Calculated properties

BaCa2P2 in No. 164, (10-11) face, 7.2 Å thick layer
functional: optB88-vdW
remark: doubtful: it includes the strain energy of another functional's geometry
specific surface energy: 0.59 J m⁻²

AgCuAl4 in No. 156, neutral Al_Cu center, 24-atom supercell, elemental reference states
functional: r2SCAN+D3(BJ)
remark: doubtful
defect formation energy: -0.32 eV

NaAuO2 (sodium aurate) in No. 63, (100) face, 7.2 Å thick layer
functional: HSE06
⟨d_NN⟩: 2.068 Å
slab thickness between the outermost nuclei: 5.377 Å
shortest interatomic distance: 1.983 Å

Mg3BN3 (magnesium boronitride) in No. 123, P_B center, 1-in-8 replacement
functional: HSE06
remark: doubtful: a hybrid seldom loses a moment, so this one has probably kept a false state from its start
calculated widest DOS gap near the Fermi level E_F: 0.746 eV
calculated ε(lowest unoccupied) − ε(highest occupied): 0.000 eV
net spin magnetisation per cell: 0.004 Bohr magnetons
maximum local spin moment: 0.136 Bohr magnetons

LuNi4Cd in No. 216, neutral He_i center, 24-atom simulation cell
functional: BEEF-vdW
mean density of states in a window of roughly ±0.4 eV centred on E_F: 0.807 states/eV per atom

CsCl-type PdAl
functional: AM05
remark: doubtful
mean density of states in a window of roughly ±0.4 eV centred on E_F: 0.335 states/eV per atom

NaPoSe2 in No. 141, (101) face, 10.7 Å thick layer
functional: HSE06
remark: doubtful: it includes the strain energy of another functional's geometry
specific surface energy: 0.18 J m⁻²

MgHgBeS3 in No. 156, (11-20) face, 3.9 Å thick layer
functional: WC
remark: doubtful: it includes the strain energy of another functional's geometry
specific surface energy: 0.37 J m⁻²

Pd6ZnIn5 in No. 12
functional: r²SCAN
mean density of states in a window of roughly ±0.4 eV centred on E_F: 0.321 states/eV per atom

Sr2Cu2SSeF2 in P4mm
functional: r²SCAN
electron band mass: 0.32 m_e

BaIrSnGe in No. 129, (100) face, 10.5 Å thick layer
functional: PET-MAD-S 1.6 (machine-learned potential)
specific surface energy: 0.71 J m⁻²

NaAlSe2 in No. 122, Br_Se center, 1-in-16 replacement
functional: PBEsol
remark: doubtful: the moment doesn't fit the electron count, so bands are partly filled on this k-mesh
net spin magnetisation per cell: 0.750 Bohr magnetons
maximum local spin moment: 0.104 Bohr magnetons